Q: What does SevenNet-l3i5 (machine-learned potential) give for W3Fe (space group Fm-3m) (remark: not the ground state)?
A: The formation energy is 0.16 eV per atom.

Task: estimate the GGA-PBEsol result for CdRh2Zn (space group Fm-3m).
Answer: formation energy -0.15 eV per atom